DFT results

the aqueous cleavage of the B-O bond of B(OH)2-OSi(OH)3 (a cluster model of borosilicate glass) by HO2⁻ (keeping its O-O bond), 3 further explicit waters, etchant at 1 mol/L, associative path | ωB97M-V/SMD//B3LYP-D4 (remark: this method missed its lab check) | gas-phase electronic contribution to the activation free energy at 25 °C: 41.8 kJ/mol | implicit-solvent correction to the activation free energy at 25 °C: 16.0 kJ/mol | ΔZPVE term in ΔG‡ (25 °C): -5.5 kJ/mol | thermal enthalpy correction to ΔG‡ (excluding ZPE) at 25 °C: 1.4 kJ/mol | activation entropy term −TΔS‡ at 25 °C: -4.1 kJ/mol